With r²SCAN, we obtain for Sm2Tl (space group Pmmn, orthorhombic) a states at the Fermi level of 0.46 per eV per atom. Calculations on Se2Sn (space group Ibam, orthorhombic) with r²SCAN+rVV10 yield an energy above hull of 113 meV/atom, a cohesive energy of 3.29 eV/atom, a density of 4.70 g/cm³ and a formation energy with spin-orbit coupling of -0.327 eV/atom. When Se2Sn (P-3m1) is measured, the cohesive energy is 3.03 eV per atom (heats of formation) and the formation enthalpy is -124.7 kJ/mol (298 K). When Se2Sn (trigonal, P-3m1) is measured, the density is 6.01 g/cm³.